Simulation summary

Task: estimate the hybrid DFT (HSE06) result for Ti substituting for In in InAlS3 (space group R3c) (1 in 6).
Answer: calculated widest gap near the Fermi level 1.584 eV, calculated gap between filled and empty levels 0.000 eV, net spin moment of the cell 1 μB and largest spin moment on one atom 0.749 μB